Calculated properties

Compound	Space group	Functional	Shear modulus [GPa]	Young's modulus [GPa]
O₂Pb	P3̄m1, trigonal	r2SCAN+rVV10	30	78
BaCr₂O₈Tl₂	R3̄m, rhombohedral	r2SCAN+rVV10	14	39